According to DFT-LDA, HfCo4Al8 [I4/mmm] (+1.5% biaxial strain in the (110) plane) has an average DOS within approximately ±0.4 eV of the Fermi level of 0.626 states/eV per atom.
According to GGA-PBEsol, monoclinic CoMg6Ni2 [P2, No. 3] (biaxially strained by +1% in the (001) plane) has an average DOS within approximately ±0.4 eV of the Fermi level of 0.661 states/eV per atom, a spin polarization P close to the Fermi level of -25.19 %, a largest on-site spin moment of 0.862 μ_B, an elastic strain energy of 1.225 meV per atom and a mean biaxial stress (tension positive) of 1.126 GPa.
According to GGA-PBE, orthorhombic CNZr2 [Pmmm, No. 47] (using the Nb2CN cell parameters) has an average DOS within approximately ±0.4 eV of the Fermi level of 0.197 states/eV per atom.
At the GGA-PBEsol level, trigonal C5Si5SnTa [P3, No. 143] (uniaxial strain ∥ [11-20]: -3%) shows an average DOS within approximately ±0.4 eV of the Fermi level of 0.235 states/eV per atom.
At the r2SCAN meta-GGA level, trigonal MoN2W [P3m1, No. 156] (biaxially strained by -1% in the (0001) plane) shows an average DOS within approximately ±0.4 eV of the Fermi level of 0.381 states/eV per atom.
At the AM05 level, HfZr2NbO8 [P-4m2] (remark: doubtful) shows an average DOS within approximately ±0.4 eV of the Fermi level of 0.252 states/eV per atom.
According to r2SCAN+rVV10, hexagonal Mo3ReS8 [P-6m2, No. 187] has an average DOS within approximately ±0.4 eV of the Fermi level of 0.244 states/eV per atom.
At the GGA-PBEsol level, LiTi8O13 [R-3] shows an average DOS within approximately ±0.4 eV of the Fermi level of 0.295 states/eV per atom.
At the DFT-LDA level, rhombohedral KSe6Te2 [R-3m, No. 166] shows an average DOS within approximately ±0.4 eV of the Fermi level of 0.576 states/eV per atom.
According to rVV10, trigonal Re2SeTa2Te7 [P3m1, No. 156] has an average DOS within approximately ±0.4 eV of the Fermi level of 0.736 states/eV per atom.
At the GGA-PBEsol level, trigonal MnPt2Se3 [P-3m1, No. 164] shows an average DOS within approximately ±0.4 eV of the Fermi level of 0.319 states/eV per atom, a spin polarization P close to the Fermi level of -39.10 % and a largest on-site spin moment of 4.093 μ_B.
At the PW91 level, cubic perovskite SrFeO3 [Pm-3m] (spins ferromagnetic) shows an average DOS within approximately ±0.4 eV of the Fermi level of 0.249 states/eV per atom, a spin polarization P close to the Fermi level of -30.95 % and a largest on-site spin moment of 2.855 μ_B. Experimentally, SrFeO3 (cubic perovskite, Pm-3m) has an ordered moment of 2.7 μB (for Fe, spiral order, near-stoichiometric oxygen).
According to r2SCAN meta-GGA, hexagonal Ag4COTe6 [P-62m, No. 189] has an average DOS within approximately ±0.4 eV of the Fermi level of 0.468 states/eV per atom.
According to GGA-PBEsol, CuNi2O4 [Fd-3m] (+1.6% biaxial strain in the (001) plane, other dimensions held) (remark: doubtful) has an average DOS within approximately ±0.4 eV of the Fermi level of 0.577 states/eV per atom, a spin polarization P close to the Fermi level of 25.94 % and a mean biaxial stress (tension positive) of 6.357 GPa.
At the vdW-DF-C09 level, orthorhombic HfO8Ti2V [Cmmm, No. 65] (uniaxial strain ∥ [100]: -0.8%) (remark: doubtful) shows an average DOS within approximately ±0.4 eV of the Fermi level of 0.273 states/eV per atom and a spin polarization P close to the Fermi level of 91.15 %.
At the r2SCAN meta-GGA level, trigonal C2SiW [P3m1, No. 156] ([11-20] axis strained by -1.5%, remaining dimensions unchanged) shows an average DOS within approximately ±0.4 eV of the Fermi level of 0.312 states/eV per atom.